Simulation summary

gaseous Ir(CO)(CNMe), name: carbonyl(methyl isocyanide)iridium | ωB97M-V//ωB97X-D3(BJ) (remark: a ground state's spin is unsure; the ion may have a lower form) | ΔE<sub>relax</sub> (cation, neutral geometry → cation geometry): -0.14 eV
gaseous Si(O)MeF, name: fluoro(methyl)oxosilicon | ωB97M-V//ωB97X-D3(BJ) | ΔE<sub>relax</sub> (cation, neutral geometry → cation geometry): -0.52 eV
gaseous RhMe2, name: dimethylrhodium | ωB97M-V//ωB97X-D3(BJ) (remark: a ground state's spin is unsure) | ΔE<sub>relax</sub> (cation, neutral geometry → cation geometry): -0.09 eV
gaseous HfCl3(dmp), name: trichloro(3-dimethylaminopropyl)hafnium | ωB97M-V//ωB97X-D3(BJ) | ΔE<sub>relax</sub> (cation, neutral geometry → cation geometry): -1.23 eV